At the LC-ωPBE-D3(BJ)/SMD//B3LYP-D4 level, the wet-etch step in which aqueous OH⁻ breaks the Si-H bond of SiGe (modeled as the cluster Si(GeH3)(SiH3)2-H) (1 M etchant, 3 more waters treated explicitly, associative channel) (remark: this method missed its lab check) shows a Gibbs energy of the reactant complex relative to the separated reactants (25 °C) of 32.2 kJ/mol, a Gibbs energy of the first transition state relative to the separated reactants (Si-O forms, 25 °C) of 62.0 kJ/mol, a Gibbs energy of the intermediate relative to the separated reactants (adduct, 25 °C) of 42.1 kJ/mol, a Gibbs energy of the second transition state relative to the separated reactants (Si-H breaks and H transfer, 25 °C) of 87.6 kJ/mol and a Gibbs energy of the product complex relative to the separated reactants (25 °C) of -46.2 kJ/mol.
At the transition-state theory on HSE06-D3(BJ)//r²SCAN+rVV10 level, the reaction [C2H3O2]* + Ru(tmm)(CO)3 → [C2H3O2]Ru(tmm)(CO)2* + CO (Ru(tmm)(CO)3 = tricarbonyl(trimethylenemethane)ruthenium) at a full inhibitor layer of acetic acid (bound by AcOH + NH2* → C2H3O2* + NH3; 4.3 per nm²) on a-Si3N4 slab terminated by NH2 (4.3 nm⁻²) and NH (4.3 nm⁻²) (surface cell area 1.16 nm², p = 10 Pa) (remark: not checked against measurements; an unconfirmed saddle; its edge-sharing tetrahedra may be unusually reactive; one patch of a glass that a learned potential made; the slab has a lower form; with estimated vibrations) shows a log10 of the net rate per site in s⁻¹, ignoring competing reactions (150 °C) of -16.9, a log10 of the net rate per site in s⁻¹, ignoring competing reactions (250 °C) of -13.7 and a log10 of the net rate per site in s⁻¹, ignoring competing reactions (350 °C) of -11.5.
According to scalar-relativistic PBE0, a neutral Cl atom interacting with a neutral Cs atom in vacuum (pair energy minus the sum of the isolated-atom energies, lowest state found) (remark: not checked against measurements) has an interaction energy (1.2 Å apart) of 85.26 eV, an interaction energy (1.3 Å apart) of 58.31 eV, an interaction energy (1.4 Å apart) of 39.58 eV, an interaction energy (1.5 Å apart) of 27.02 eV, an interaction energy (1.6 Å apart) of 18.35 eV and an interaction energy (1.8 Å apart) of 7.478 eV.
At the r²SCAN+rVV10//rev-vdW-DF2 level, formation of cyclo[CCH(O)CHCHCHCH]* and H* from cyclo[CH(O)CHCHCHCHCH]* on the Ru(10-11) facet (remark: the same calculation in rev-vdW-DF2 missed its lab check) shows an activation barrier from the adsorbed reactant of 0.73 eV.
According to r2SCAN, amorphous indium gallium zinc oxide (In:Ga:Zn = 1:1:2 in atomic ratio) with interstitial hydrogen (model 8 (162 atoms/cell)) (remark: a learned potential made the glass; not checked against measurements; the RPA puts such levels lower in energy) has a transition level below conduction band (+1/-1, between each charge's most stable site, counting only the hydride at -1) of -0.95 eV.
At the r2SCAN level, zinc at an interstitial site in ordered Hf0.5Zr0.5O2 (space group P21) (ordered alloy) (remark: this charge state isn't settled) shows a distance from the Zn atom to its nearest neighbour, O (charge -1) of 1.99 Å and a distance from the Zn atom to its nearest neighbour, O (charge -2) of 1.99 Å.
According to r²SCAN-D4/SMD//B3LYP-D4, the wet-etch step in which aqueous OH⁻ breaks the Ge-O bond of the SiGe oxide model GeF3-OSiH3 (1 M etchant, 3 more waters treated explicitly, associative channel) (remark: this method missed its lab check; no saddle was found, so a constrained structure stands in for it; in ωB97M-V/SMD it lies below a neighboring minimum, so is no barrier from that side) has a Gibbs energy of the first transition state relative to the separated reactants (Ge-O forms and H transfer, 25 °C) of 31.8 kJ/mol.
According to HSE06 on r²SCAN geometries, an H atom (neighbours Ga at 1.64 Å (which has 4 O), In at 2.07 Å (5 O); nearest O at 2.49 and 2.49 Å) at an O vacancy holding one H (charge 0; as H on metal; the missing O was bonded to 2 In, 1 Ga and 1 Zn; nearest metals Ga at 2.1 Å, In at 2.2 Å, Zn at 2.3 Å, In at 2.3 Å and Zn at 3.3 Å) in amorphous InGaZnO4 (a-InGaZnO4) (remark: not checked against measurements; a learned potential made the glass; the structure isn't a minimum in HSE06; it may ionize in a larger cell; this form is never the stable one in HSE06) has an isotropic ¹H hyperfine coupling of 28.3 MHz, a principal ¹H hyperfine value (smallest in size) of 21.7 MHz, a principal ¹H hyperfine value (middle in size) of 22.6 MHz and a principal ¹H hyperfine value (largest in size) of 40.4 MHz.
At the one-shot HSE06 on r²SCAN+rVV10 orbitals and geometries level, a slab model of the orthorhombic Pca21 HfO2 (101) surface (free-standing, 8 cation layers) (bulk P ∥ c, 1×2 cell, 1 × [F⁻(ads) on the +P face, substitutional F_O on the −P face] per 73 Å² cell) (remark: this method missed its lab check; the k-mesh can miss a band edge) shows an ionisation energy (from the bulk band edge, polarization's positive face) of 7.18 eV and an ionisation energy (from the bulk band edge, polarization's negative face) of 8.66 eV.
According to scalar-relativistic LDA, an isolated pair of neutral Rb and Sr atoms (lowest electronic state found, relative to the separate atoms) (remark: not checked against measurements) has an interaction energy (1.3 Å apart) of 68.74 eV, an interaction energy (1.4 Å apart) of 48.75 eV, an interaction energy (1.5 Å apart) of 34.96 eV, an interaction energy (1.6 Å apart) of 25.30 eV, an interaction energy (1.8 Å apart) of 13.52 eV and an interaction energy (2 Å apart) of 7.490 eV.
According to transition-state theory on r²SCAN+rVV10, tetrakis(dimethylamido)hafnium adsorbed on a full inhibitor layer of 3-hexyne (bound by hexyne → C6H9* + ½ H2; 3.0 per nm²) on bare (111) face of platinum (surface cell area 1.67 nm², p = 10 Pa) (remark: not checked against measurements; with estimated vibrations) has a log10 of the equilibrium fractional coverage by the intact molecule, ignoring reactions (250 °C) of -8.5.
According to CCSD(T)//ωB97X-D3(BJ), gaseous FeCl(CO) (name: carbonylchloroiron) (remark: not checked against measurements) has a vertical ionization energy of 8.79 eV, an adiabatic ionization energy of 8.10 eV, a vertical electron affinity of 1.42 eV, an adiabatic electron affinity of 1.66 eV and an anion vertical detachment energy of 1.75 eV.
At the HSE06 on r²SCAN geometries level, a Zn atom (neighbours O at 1.90, 1.93 and 1.94 Å; nearest metal Ga at 2.82 Å; 2.62 Å from the defect) at an O vacancy (charge +1; the missing O was bonded to 2 Ga and 1 Zn; nearest metals Ga at 1.8 Å, Ga at 1.9 Å, Zn at 2.6 Å, Ga at 3.5 Å and Ga at 3.8 Å) in amorphous oxide of Ga and Zn in the atomic ratio 1:1 (remark: a learned potential made the glass; this form is never the stable one in HSE06) shows a net s spin on the atom (in its PAW sphere) of 0.000 electrons, a net p spin on the atom (in its PAW sphere) of 0.000 electrons and a net d spin on the atom (in its PAW sphere) of 0.002 electrons.
According to scalar-relativistic CCSD(T), a neutral Ar atom interacting with a neutral Cr atom in vacuum (pair energy minus the sum of the isolated-atom energies, lowest state found) (remark: not checked against measurements; less sure, as one determinant describes the pair poorly) has an interaction energy (1.5 Å apart) of 11.50 eV.
At the PW6B95-D3(BJ)//ωB97X-D3(BJ) level, the gas-phase protolysis WH2Cp2 + N2H4 → WH(NH2NH)Cp2 + H2 (remark: the same calculation in ωB97M-V missed its lab check on activation energies) shows an activation enthalpy at 298 K (from separated reactants, singlet path) of 248.5 kJ/mol.
According to PBE0-D3(BJ)/SMD//B3LYP-D4, HF attack on the germanium model cluster Ge(GeH3)(OH)2-GeH3 with Ge–Ge bond rupture in aqueous solution (1 M etchant, 3 more waters treated explicitly, associative channel) (remark: this method missed its lab check; in ωB97M-V/SMD it lies below a neighboring minimum, so is no barrier from that side) has a Gibbs energy of the first transition state relative to the separated reactants (Ge-F forms and 2 H transfers, 25 °C) of 52.9 kJ/mol.